DFT results

[HSE06+D3] Mg2AsBr (I-42d): theoretical electronic band gap = 2.4 eV
[HSE06] BiCdO2Cl (P21/m): theoretical direct gap E_g^dir = 4.28 eV